Relaxed structures from a DFT study of Al on Si's site next to Al on Si's site in SiC (P63mc)

They can include metastable forms and reference structures, such as a clean host or a free molecule. Learned potentials proposed many of the starting structures, and made any amorphous part.

A periodic cell (Al2C200Si198, charge -1, net moment 1 μB), relaxed in HSE06:
400
Lattice="15.3638 0 0 -7.6819 13.3055 0 0 0 20.1123" pbc="T T T"
Si 3.082 0.012 0.008
Si 6.145 0.005 0
Si 9.217 0.001 0
Si 1.551 2.664 0.008
Si 4.616 2.665 -0.001
Si 7.684 2.663 -0.001
Si 10.755 2.662 -0.002
Si 0.001 5.315 0.003
Si 3.077 5.32 0
Si 6.148 5.324 -0.001
Si -1.538 7.983 0.001
Si 1.535 7.98 0.001
Si 4.609 7.982 0
Si 7.683 7.983 -0.002
Si -3.078 10.649 0.003
Si -0.003 10.645 0.001
Si 3.07 10.643 0.001
C 13.754 2.68 1.848
C 9.198 10.572 1.848
C 7.57 13.242 1.795
C 6.164 0.003 1.885
C 9.214 -0.001 1.885
C 3.149 0.055 1.857
C 1.622 2.7 1.857
C 4.644 2.681 1.884
C 7.689 2.664 1.884
C 10.741 2.66 1.884
C 0.004 5.316 1.887
C 3.085 5.337 1.885
C 6.152 5.327 1.884
C 9.22 5.324 1.884
C 12.288 5.325 1.883
C -1.537 7.983 1.886
C 1.534 7.981 1.886
C 4.606 7.981 1.885
C 7.674 7.972 1.884
C 10.755 7.98 1.883
C -0.003 10.644 1.886
C 3.064 10.64 1.887
C 6.128 10.622 1.883
C -3.076 10.651 1.887
C 4.581 13.301 1.883
Al 0.038 1.785 2.545
Si 3.104 1.792 2.502
Si 6.156 1.779 2.512
Si 9.216 1.774 2.514
Si 12.284 1.774 2.511
Si -1.533 4.423 2.513
Si 1.557 4.427 2.508
Si 4.618 4.442 2.512
Si 7.685 4.437 2.512
Si 10.754 4.433 2.513
Si -3.071 7.097 2.516
Si -0.001 7.09 2.514
Si 3.073 7.097 2.514
Si 6.144 7.095 2.514
Si 9.216 7.098 2.513
Si 4.6 9.749 2.515
Si -4.618 9.766 2.513
Si -1.543 9.76 2.514
Si 1.53 9.754 2.515
Si 7.678 9.751 2.511
Al -6.117 12.447 2.545
Si -3.07 12.44 2.508
Si 0.001 12.419 2.514
Si 3.061 12.415 2.515
Si 6.115 12.401 2.512
C 3.079 1.778 4.409
C 6.149 1.776 4.407
C 9.219 1.774 4.407
C 12.292 1.773 4.408
C -1.536 4.429 4.408
C 1.54 4.433 4.408
C 4.613 4.438 4.407
C 7.684 4.436 4.406
C 10.755 4.435 4.406
C -3.074 7.096 4.407
C -0.001 7.094 4.407
C 3.072 7.096 4.408
C 6.145 7.097 4.407
C 9.218 7.097 4.406
C -4.614 9.761 4.408
C -1.539 9.758 4.407
C 1.533 9.756 4.407
C 4.606 9.756 4.408
C 7.681 9.759 4.408
C -3.073 12.423 4.408
C -0.001 12.418 4.408
C 3.07 12.417 4.408
C 6.144 12.418 4.409
C 0.005 1.77 4.506
C -6.147 12.425 4.506
Si 3.065 0.004 5.041
Si 6.142 0.002 5.026
Si 9.217 0 5.027
Si 12.293 0 5.026
Si -1.526 2.65 5.041
Si 1.535 2.653 5.041
Si 4.608 2.661 5.027
Si 7.683 2.661 5.027
Si 10.759 2.659 5.027
Si -3.07 5.318 5.025
Si 0.003 5.315 5.024
Si 3.072 5.319 5.026
Si 6.146 5.323 5.027
Si 9.22 5.323 5.026
Si -4.611 7.988 5.025
Si -1.537 7.983 5.026
Si 1.535 7.981 5.026
Si 4.608 7.983 5.027
Si 7.682 7.988 5.027
Si -0.003 10.645 5.026
Si 3.071 10.644 5.027
Si 6.146 10.647 5.026
Si -6.15 10.66 5.041
Si -3.078 10.651 5.024
Si 0.005 0.003 5.059
C 3.082 0.007 6.934
C 6.147 0.002 6.916
C 9.218 0.001 6.915
C 12.289 0 6.917
C 1.547 2.666 6.934
C 4.613 2.664 6.918
C 7.683 2.662 6.915
C 10.754 2.662 6.916
C 13.818 2.665 6.933
C -3.073 5.322 6.915
C 0 5.321 6.914
C 3.075 5.323 6.916
C 6.147 5.323 6.915
C 9.219 5.323 6.914
C -4.61 7.983 6.915
C -1.537 7.983 6.914
C 1.536 7.983 6.914
C 4.609 7.983 6.915
C 7.682 7.983 6.916
C -3.074 10.646 6.914
C -0.001 10.645 6.914
C 3.072 10.644 6.915
C 6.145 10.643 6.917
C 9.217 10.635 6.932
C 7.672 13.3 6.95
Si 4.611 0.89 7.55
Si 7.682 0.888 7.542
Si 10.755 0.887 7.542
Si 0.001 3.545 7.545
Si 3.077 3.549 7.55
Si 6.147 3.549 7.542
Si 9.219 3.549 7.541
Si 12.29 3.549 7.548
Si -1.536 6.208 7.54
Si 1.537 6.207 7.541
Si 4.609 6.209 7.542
Si 7.682 6.21 7.541
Si 10.756 6.21 7.541
Si -3.074 8.872 7.54
Si -0.001 8.87 7.541
Si 3.072 8.87 7.541
Si 6.146 8.871 7.542
Si 9.218 8.869 7.548
Si -4.611 11.534 7.545
Si -1.538 11.533 7.541
Si 1.535 11.532 7.541
Si 4.61 11.532 7.542
Si 1.536 0.887 7.551
Si 13.825 0.888 7.554
Si 7.682 11.529 7.554
C 1.537 0.888 9.445
C 4.613 0.89 9.442
C 7.682 0.888 9.435
C 10.754 0.888 9.436
C 13.823 0.888 9.446
C 0 3.549 9.44
C 6.147 3.549 9.436
C 9.218 3.549 9.435
C 3.077 3.55 9.442
C 12.288 3.551 9.441
C -1.536 6.209 9.434
C 1.537 6.209 9.435
C 4.61 6.21 9.435
C 7.682 6.209 9.435
C 10.755 6.21 9.434
C -3.073 8.871 9.434
C 0 8.871 9.434
C 3.072 8.87 9.434
C 6.145 8.87 9.436
C 9.219 8.867 9.441
C -4.609 11.531 9.44
C -1.537 11.532 9.435
C 1.536 11.532 9.434
C 4.609 11.531 9.436
C 7.681 11.527 9.446
Si -0.001 0 10.058
Si 3.074 0.001 10.058
Si 6.146 0.001 10.057
Si 9.218 0.001 10.054
Si 12.289 0 10.058
Si -1.538 2.663 10.058
Si 1.538 2.662 10.058
Si 4.611 2.663 10.059
Si 7.682 2.662 10.055
Si 10.754 2.662 10.056
Si -3.073 5.323 10.056
Si 0 5.322 10.055
Si 3.074 5.323 10.057
Si 6.146 5.323 10.055
Si 9.219 5.323 10.054
Si -4.609 7.983 10.056
Si -1.537 7.983 10.054
Si 1.536 7.983 10.054
Si 4.609 7.983 10.054
Si 7.682 7.983 10.056
Si -6.145 10.643 10.058
Si -3.073 10.645 10.055
Si -0.001 10.645 10.054
Si 3.072 10.644 10.054
Si 6.145 10.643 10.058
C 0 0 11.945
C 3.074 0 11.944
C 6.147 0 11.943
C 9.218 0 11.941
C 12.289 -0.001 11.944
C -1.537 2.663 11.944
C 1.537 2.662 11.944
C 4.611 2.662 11.945
C 7.682 2.661 11.941
C 10.754 2.661 11.942
C -3.073 5.324 11.942
C 0 5.323 11.942
C 3.073 5.324 11.943
C 6.146 5.323 11.941
C 9.219 5.323 11.941
C -4.608 7.983 11.942
C -1.536 7.984 11.941
C 1.536 7.984 11.941
C 4.608 7.983 11.941
C 7.681 7.983 11.942
C -6.145 10.644 11.944
C -3.072 10.644 11.942
C 0 10.644 11.941
C 3.071 10.644 11.941
C 6.144 10.644 11.944
Si 0 1.775 12.571
Si 3.073 1.775 12.571
Si 6.146 1.774 12.57
Si 9.218 1.774 12.57
Si 12.291 1.774 12.57
Si -1.536 4.436 12.57
Si 1.536 4.436 12.571
Si 4.609 4.436 12.57
Si 7.682 4.436 12.569
Si 10.755 4.436 12.57
Si -3.072 7.097 12.57
Si 0 7.097 12.571
Si 3.072 7.097 12.57
Si 6.145 7.097 12.57
Si 9.219 7.097 12.57
Si -4.608 9.757 12.57
Si -1.536 9.757 12.571
Si 1.536 9.757 12.57
Si 4.608 9.757 12.57
Si 7.682 9.758 12.57
Si -6.145 12.419 12.571
Si -3.072 12.419 12.571
Si 0 12.418 12.57
Si 3.071 12.418 12.57
Si 6.145 12.418 12.571
C 0 1.775 14.461
C 3.073 1.775 14.461
C 6.147 1.774 14.46
C 9.218 1.773 14.46
C 12.291 1.774 14.46
C -1.536 4.437 14.46
C 1.536 4.436 14.462
C 4.609 4.437 14.46
C 7.682 4.436 14.461
C 10.755 4.436 14.46
C -3.072 7.097 14.46
C 0 7.097 14.462
C 3.072 7.098 14.461
C 6.144 7.097 14.46
C 9.219 7.097 14.46
C -4.608 9.757 14.46
C -1.536 9.757 14.462
C 1.535 9.757 14.462
C 4.607 9.757 14.46
C 7.681 9.757 14.46
C -6.145 12.419 14.461
C -3.072 12.418 14.462
C 0 12.417 14.461
C 3.071 12.417 14.46
C 6.145 12.418 14.461
Si 0 0.001 15.082
Si 3.073 0.001 15.084
Si 6.146 0 15.083
Si 9.218 -0.001 15.083
Si 12.289 -0.001 15.08
Si -1.536 2.663 15.081
Si 1.537 2.662 15.084
Si 4.61 2.662 15.081
Si 7.682 2.661 15.082
Si 10.754 2.661 15.081
Si -3.072 5.324 15.082
Si 0 5.322 15.085
Si 3.073 5.324 15.083
Si 6.145 5.323 15.082
Si 9.219 5.323 15.082
Si -4.608 7.984 15.082
Si -1.536 7.984 15.085
Si 1.536 7.983 15.084
Si 4.608 7.983 15.083
Si 7.681 7.983 15.081
Si -6.144 10.645 15.081
Si -3.073 10.645 15.085
Si -0.001 10.644 15.084
Si 3.071 10.644 15.083
Si 6.143 10.644 15.08
C -0.001 0 16.964
C 3.074 0.001 16.966
C 6.148 0 16.965
C 9.217 -0.001 16.967
C -1.537 2.664 16.962
C 1.538 2.662 16.966
C 4.613 2.663 16.961
C 7.683 2.662 16.966
C 10.753 2.661 16.964
C -3.073 5.324 16.965
C 0 5.322 16.969
C 3.073 5.325 16.965
C 6.146 5.323 16.966
C 9.219 5.323 16.967
C -4.607 7.983 16.965
C -1.537 7.983 16.97
C 1.536 7.983 16.97
C 4.608 7.983 16.968
C 7.68 7.982 16.964
C -6.144 10.643 16.962
C -3.073 10.645 16.969
C -0.001 10.644 16.97
C 3.071 10.643 16.969
C 6.141 10.642 16.962
C 4.605 13.303 16.962
Si 1.538 0.888 17.601
Si 4.613 0.891 17.594
Si 7.682 0.888 17.598
Si 10.753 0.887 17.596
Si 13.822 0.888 17.586
Si 0.002 3.546 17.601
Si 3.078 3.55 17.594
Si 6.147 3.549 17.596
Si 9.219 3.549 17.597
Si 12.289 3.55 17.592
Si -1.536 6.209 17.6
Si 1.537 6.208 17.6
Si 4.61 6.209 17.598
Si 7.682 6.21 17.597
Si 10.755 6.21 17.597
Si -3.073 8.872 17.6
Si -0.001 8.87 17.6
Si 3.072 8.87 17.599
Si 6.145 8.87 17.596
Si 9.218 8.868 17.592
Si -4.61 11.534 17.602
Si -1.538 11.533 17.6
Si 1.535 11.531 17.599
Si 4.608 11.531 17.596
Si 7.68 11.526 17.586
C 1.535 0.887 19.486
C 4.618 0.895 19.475
C 7.684 0.889 19.487
C 10.751 0.888 19.486
C 13.811 0.891 19.465
C 0.002 3.545 19.49
C 9.219 3.55 19.487
C 3.084 3.553 19.475
C 6.152 3.552 19.485
C 12.284 3.552 19.474
C -1.535 6.209 19.49
C 1.537 6.208 19.49
C 4.612 6.21 19.487
C 7.684 6.209 19.487
C 10.756 6.21 19.487
C -3.073 8.872 19.49
C -0.001 8.87 19.491
C 3.071 8.869 19.49
C 6.144 8.867 19.486
C 9.218 8.862 19.474
C -4.611 11.535 19.489
C -1.538 11.533 19.49
C 1.534 11.531 19.49
C 4.606 11.53 19.488
C 7.677 11.516 19.465
Si 12.288 0 20.11
Si 13.82 2.66 20.107
Si -3.072 5.32 20.109
Si 9.22 5.323 20.11
Si -4.611 7.985 20.109
Si 6.143 10.642 20.11
Si 9.214 10.639 20.107
Si 7.667 13.297 20.079

A periodic cell (Al2C200Si198, charge -2), relaxed in HSE06:
400
Lattice="15.3638 0 0 -7.6819 13.3055 0 0 0 20.1123" pbc="T T T"
Si 0 0.001 -0.001
Si 3.073 -0.001 0
Si 6.145 0.001 -0.001
Si -1.538 2.662 0.001
Si 1.536 2.661 -0.001
Si 4.61 2.661 -0.001
Si 7.683 2.662 0.001
Si 10.754 2.662 -0.002
Si -3.073 5.322 -0.002
Si -0.001 5.323 0
Si 3.073 5.322 -0.002
Si 6.146 5.323 0
Si 9.218 5.322 -0.002
Si -4.609 7.983 -0.001
Si -1.537 7.983 -0.002
Si 7.682 7.983 -0.002
Si -6.146 10.644 0
Si -3.073 10.644 0
C -0.001 0 1.885
C 3.073 0 1.885
C 6.146 0 1.885
C 9.219 0 1.884
C 12.29 0 1.884
C -1.538 2.661 1.886
C 1.536 2.662 1.886
C 4.609 2.662 1.886
C 7.683 2.661 1.886
C 10.754 2.661 1.885
C -3.073 5.323 1.885
C -0.001 5.324 1.885
C 3.073 5.324 1.884
C 6.146 5.324 1.885
C 9.218 5.323 1.885
C -4.609 7.983 1.885
C -1.536 7.983 1.884
C 1.536 7.984 1.884
C 4.609 7.984 1.884
C 7.681 7.983 1.884
C -6.147 10.644 1.886
C -3.072 10.644 1.886
C 0.001 10.644 1.883
C 3.073 10.645 1.884
C 6.144 10.644 1.883
Si 0 1.774 2.516
Si 3.073 1.774 2.517
Si 6.145 1.774 2.516
Si 9.218 1.774 2.515
Si 12.291 1.774 2.515
Si -1.536 4.435 2.515
Si 1.537 4.436 2.514
Si 4.609 4.436 2.514
Si 7.681 4.435 2.515
Si 10.754 4.435 2.515
Si -3.073 7.097 2.515
Si 0 7.097 2.514
Si 3.073 7.097 2.515
Si 6.145 7.097 2.514
Si 9.218 7.097 2.515
Si -4.609 9.758 2.516
Si -1.536 9.758 2.514
Si 1.536 9.758 2.514
Si 4.609 9.758 2.514
Si 7.681 9.758 2.514
Si -6.145 12.42 2.517
Si -3.074 12.42 2.517
Si 0 12.418 2.514
Si 3.073 12.419 2.515
Si 6.145 12.418 2.514
C -0.001 1.775 4.404
C 3.073 1.774 4.405
C 6.146 1.775 4.404
C 9.219 1.774 4.405
C 12.29 1.774 4.405
C -1.537 4.436 4.405
C 1.536 4.438 4.402
C 4.609 4.438 4.402
C 7.682 4.436 4.405
C 10.754 4.435 4.405
C -3.073 7.097 4.405
C 0 7.098 4.403
C 3.073 7.098 4.405
C 6.145 7.098 4.403
C 9.218 7.097 4.405
C -4.609 9.758 4.404
C -1.534 9.757 4.402
C 1.537 9.758 4.405
C 4.608 9.758 4.405
C 7.679 9.757 4.402
C -6.145 12.419 4.405
C -3.073 12.419 4.405
C 0.001 12.418 4.402
C 3.073 12.418 4.405
C 6.144 12.418 4.402
Si -0.001 0 5.03
Si 3.073 0.001 5.043
Si 6.146 0 5.03
Si 9.218 -0.001 5.03
Si 12.291 -0.001 5.03
Si -1.536 2.66 5.03
Si 1.537 2.663 5.03
Si 4.608 2.663 5.03
Si 7.681 2.66 5.03
Si 10.754 2.66 5.03
Si -3.072 5.323 5.029
Si 0.001 5.324 5.028
Si 3.073 5.323 5.03
Si 6.144 5.324 5.028
Si 9.217 5.323 5.029
Si -4.609 7.986 5.03
Si -1.536 7.985 5.029
Si 1.536 7.984 5.029
Si 4.609 7.984 5.029
Si 7.681 7.985 5.029
Si -3.071 10.645 5.028
Si 0 10.645 5.03
Si 3.073 10.645 5.029
Si 6.145 10.645 5.03
Si 9.216 10.645 5.028
C 3.073 0.001 6.921
C 9.219 0 6.912
C 12.29 0 6.912
C 1.535 2.668 6.903
C 4.61 2.668 6.903
C 7.683 2.661 6.91
C 10.754 2.661 6.912
C 13.826 2.661 6.91
C -3.073 5.323 6.912
C -0.001 5.327 6.907
C 3.073 5.324 6.911
C 6.146 5.327 6.908
C 9.218 5.323 6.912
C -4.609 7.984 6.913
C -1.535 7.984 6.911
C 1.536 7.984 6.913
C 4.609 7.984 6.913
C 7.681 7.984 6.911
C -3.067 10.642 6.902
C 0.001 10.645 6.912
C 3.073 10.645 6.913
C 6.144 10.645 6.912
C 9.213 10.642 6.902
C -1.532 13.304 6.904
C 7.677 13.304 6.904
Si 7.68 0.886 7.548
Si 10.754 0.886 7.545
Si 13.829 0.886 7.548
Si 3.073 3.545 7.549
Si 9.217 3.548 7.544
Si 12.292 3.548 7.544
Si -0.001 3.551 7.543
Si 6.146 3.551 7.543
Si -1.535 6.211 7.544
Si 1.537 6.209 7.545
Si 4.608 6.209 7.545
Si 7.68 6.211 7.544
Si 10.754 6.211 7.544
Si -3.071 8.874 7.546
Si -0.001 8.872 7.545
Si 3.073 8.871 7.544
Si 6.146 8.872 7.545
Si 9.216 8.874 7.546
Si -1.54 11.535 7.545
Si 1.535 11.532 7.545
Si 4.61 11.532 7.545
Si 7.685 11.535 7.545
Si 1.527 0.895 7.559
Si 4.618 0.895 7.559
Si -4.609 11.519 7.553
C 1.458 0.936 9.402
C 4.687 0.936 9.402
C 7.7 0.886 9.436
C 10.754 0.887 9.435
C 13.809 0.886 9.436
C 3.073 3.549 9.432
C 9.222 3.55 9.432
C 12.287 3.55 9.432
C -0.017 3.571 9.42
C 6.163 3.571 9.42
C -1.538 6.212 9.432
C 1.536 6.211 9.434
C 4.609 6.211 9.434
C 7.683 6.212 9.432
C 10.754 6.208 9.433
C -3.062 8.855 9.434
C 0.001 8.871 9.435
C 3.073 8.871 9.435
C 6.144 8.871 9.435
C 9.207 8.855 9.434
C -4.609 11.434 9.393
C -1.538 11.532 9.433
C 1.537 11.531 9.435
C 4.608 11.531 9.435
C 7.683 11.532 9.433
Si -6.133 10.639 10.049
Si -3.085 10.639 10.049
Si 0.005 0.016 10.052
Si 6.14 0.016 10.052
Si 9.22 0.002 10.057
Si 12.289 0.002 10.057
Si -1.536 2.663 10.054
Si 1.515 2.663 10.057
Si 4.63 2.663 10.057
Si 7.681 2.663 10.054
Si 10.754 2.662 10.055
Si -3.073 5.323 10.054
Si -0.005 5.325 10.056
Si 3.073 5.312 10.058
Si 6.15 5.325 10.056
Si 9.218 5.323 10.054
Si -4.609 7.985 10.053
Si -1.536 7.98 10.056
Si 1.536 7.982 10.056
Si 4.609 7.982 10.056
Si 7.681 7.98 10.056
Si -0.007 10.649 10.056
Si 3.073 10.645 10.056
Si 6.152 10.649 10.056
Al -4.609 13.3 10.062
C 0.001 -0.001 11.944
C 6.144 -0.001 11.944
C 1.462 2.705 11.911
C 4.683 2.705 11.911
C 7.698 2.661 11.941
C 10.754 2.661 11.942
C 13.811 2.661 11.941
C -3.074 5.323 11.941
C -0.008 5.339 11.943
C 3.073 5.322 11.943
C 6.153 5.339 11.943
C 9.22 5.323 11.941
C -4.609 7.981 11.941
C -1.534 7.982 11.943
C 1.537 7.985 11.943
C 4.608 7.985 11.943
C 7.679 7.982 11.943
C -3.063 10.627 11.942
C 0.001 10.644 11.943
C 3.073 10.644 11.943
C 6.144 10.644 11.943
C 9.208 10.627 11.942
C 1.538 13.304 11.944
C 4.607 13.304 11.944
C -4.609 13.217 12.006
Si 0.006 1.784 12.558
Al 3.073 1.763 12.574
Si 6.14 1.785 12.558
Si 9.22 1.775 12.567
Si 12.289 1.775 12.567
Si -1.535 4.434 12.565
Si 1.525 4.423 12.558
Si 4.62 4.423 12.558
Si 7.681 4.434 12.565
Si 10.754 4.435 12.566
Si -3.073 7.098 12.566
Si -0.003 7.098 12.569
Si 3.073 7.089 12.567
Si 6.148 7.098 12.569
Si 9.218 7.098 12.566
Si -4.609 9.762 12.564
Si -1.54 9.756 12.567
Si 1.535 9.758 12.568
Si 4.61 9.758 12.568
Si 7.685 9.756 12.567
Si -6.123 12.414 12.571
Si -3.096 12.414 12.571
Si -0.01 12.424 12.566
Si 3.073 12.419 12.57
Si 6.155 12.424 12.566
C 0.001 1.775 14.464
C 6.144 1.775 14.464
C 9.219 1.774 14.463
C 12.29 1.774 14.463
C -1.537 4.435 14.462
C 1.534 4.434 14.462
C 4.611 4.434 14.462
C 7.682 4.435 14.462
C 10.754 4.435 14.462
C -3.073 7.096 14.462
C 0 7.096 14.464
C 3.073 7.096 14.462
C 6.145 7.096 14.464
C 9.218 7.096 14.462
C -4.609 9.757 14.464
C -1.535 9.754 14.464
C 1.537 9.757 14.463
C 4.609 9.757 14.463
C 7.68 9.754 14.464
C -6.155 12.41 14.479
C -3.064 12.411 14.479
C 0.002 12.418 14.463
C 3.073 12.418 14.464
C 6.143 12.418 14.463
C 3.073 1.781 14.565
Si 0.004 0.001 15.079
Si 3.073 0.01 15.081
Si 6.141 0.001 15.079
Si 9.216 0 15.08
Si 12.293 0 15.08
Si -1.53 2.658 15.078
Si 1.548 2.655 15.091
Si 4.597 2.655 15.091
Si 7.675 2.658 15.078
Si 10.754 2.66 15.08
Si -3.071 5.321 15.079
Si 0.004 5.318 15.079
Si 3.073 5.315 15.074
Si 6.141 5.318 15.079
Si 9.217 5.321 15.079
Si -4.609 7.987 15.079
Si -1.536 7.984 15.081
Si 1.537 7.982 15.08
Si 4.608 7.982 15.08
Si 7.681 7.984 15.081
Si -6.147 10.648 15.084
Si -3.072 10.648 15.084
Si -0.002 10.645 15.079
Si 3.073 10.644 15.08
Si 6.147 10.645 15.079
C -0.002 0.001 16.974
C 6.147 0.001 16.974
C 9.218 0 16.97
C 12.291 0 16.97
C -1.538 2.662 16.971
C 1.526 2.667 16.988
C 4.62 2.667 16.988
C 7.683 2.662 16.971
C 10.754 2.662 16.97
C -3.073 5.322 16.969
C -0.002 5.322 16.971
C 3.073 5.321 16.969
C 6.147 5.322 16.971
C 9.219 5.322 16.969
C -4.609 7.982 16.97
C -1.537 7.982 16.971
C 1.536 7.983 16.969
C 4.609 7.983 16.97
C 7.682 7.982 16.971
C -3.073 10.64 16.976
C 0 10.644 16.97
C 3.073 10.644 16.97
C 6.145 10.644 16.97
C 9.218 10.64 16.976
C -4.609 13.295 16.985
Si 1.539 0.887 17.598
Si 4.606 0.887 17.598
Si 7.68 0.888 17.597
Si 10.754 0.887 17.595
Si 13.829 0.888 17.597
Si -0.002 3.548 17.603
Si 3.073 3.545 17.598
Si 6.147 3.548 17.603
Si 9.218 3.548 17.596
Si 12.291 3.548 17.596
Si -1.536 6.209 17.596
Si 1.537 6.207 17.594
Si 4.608 6.207 17.594
Si 7.681 6.209 17.596
Si 10.754 6.209 17.596
Si -3.073 8.87 17.598
Si -0.001 8.87 17.595
Si 3.073 8.87 17.595
Si 6.146 8.87 17.595
Si 9.218 8.87 17.598
Si -4.609 11.53 17.602
Si -1.539 11.533 17.596
Si 1.535 11.532 17.595
Si 4.61 11.532 17.595
Si 7.684 11.533 17.596
C 1.536 0.887 19.495
C 4.61 0.887 19.495
C 7.683 0.888 19.492
C 10.754 0.888 19.49
C 13.826 0.888 19.492
C 3.073 3.549 19.494
C 9.219 3.549 19.49
C 12.29 3.549 19.49
C -0.004 3.55 19.497
C 6.149 3.55 19.497
C -1.537 6.209 19.49
C 1.536 6.209 19.49
C 4.609 6.209 19.49
C 7.682 6.209 19.49
C 10.754 6.209 19.49
C -3.073 8.869 19.492
C 0 8.87 19.489
C 3.073 8.87 19.489
C 6.145 8.87 19.489
C 9.218 8.869 19.492
C -4.609 11.528 19.497
C -1.537 11.531 19.491
C 1.536 11.532 19.489
C 4.609 11.532 19.489
C 7.682 11.531 19.491
Si 9.218 0.001 20.11
Si 12.291 0.001 20.11
Si 1.536 7.983 20.109
Si 4.609 7.983 20.109
Si -0.001 10.645 20.11
Si 3.073 10.645 20.11
Si 6.146 10.645 20.11
